DFT results

Within r²SCAN, the (0001) surface of Sr₂SF₂ (P-3m1) is found to have a surface energy σ of 0.5 J/m2.
Within r²SCAN, the (001) surface of Pd₂RbP₂ (I4/mmm) is found to have a surface energy σ of 0.3 J/m2.
Within r²SCAN, the (10-11) surface of MoB₂P₄ (P6₃mc) (remark: may be polar) is found to have a surface energy σ of 2.1 J/m2.
The (105) surface of Sn₂Pt₅Rh (I4mm) was studied in r²SCAN, where its surface energy σ equals 1.6 J/m2.
The (110) surface of SnCa₆SbO₂ (Fm-3m) (alternative termination) was studied in r²SCAN, where its surface energy σ equals 0.9 J/m2.
Within r²SCAN, the (103) surface of Au₂Th₃Sr (P4/mmm) is found to have a surface energy σ of 1.0 J/m2.
Within r²SCAN+rVV10, the (0001) surface of Ta₂RbPS₂ (P6₃/mmc) is found to have a surface energy σ of 0.5 J/m2.
The (0001) surface of AuHoSi (P6₃mc) was studied in r²SCAN, where its surface energy σ equals 1.5 J/m2.